DFT results

Crystal  System  Theory  Remark  Initial-state O 1s core-level binding energy shift relative to the O average in the defect-free film [eV]  Initial-state O 1s core-level shift (CLS) from the same atom's binding energy in the pristine structure [eV]
amorphous ternary oxide containing gallium and zinc in a mole ratio of 1 to 1  O atom (bonded to 1 Ga and 2 Zn; 3.58 Å from the defect) at an O vacancy (charge +2; the missing O was bonded to 2 Ga and 1 Zn; nearest metals Ga at 1.9 Å, Ga at 2.0 Å, Zn at 2.2 Å, Zn at 3.1 Å and Ga at 3.2 Å)  r²SCAN  not checked against measurements; a learned potential made the glass; without the cell's charged background, about 0.2 eV higher per unit of positive charge; with the core hole its sign may differ  -0.35  -0.02
amorphous In-Ga oxide (In:Ga = 2:1)  O atom (neighbours Ga at 1.92 Å (which has 4 O), Ga at 1.93 Å (6 O), In at 2.23 Å (4 O), In at 2.62 Å (7 O); 2.34 Å from the defect) at an O vacancy (charge 0; the missing O was bonded to 2 In and 1 Ga; nearest metals In at 1.5 Å, In at 1.8 Å, Ga at 1.9 Å, Ga at 3.5 Å and In at 3.6 Å)  r²SCAN  not checked against measurements; a learned potential made the glass; with the core hole its sign may differ  -0.11  0.46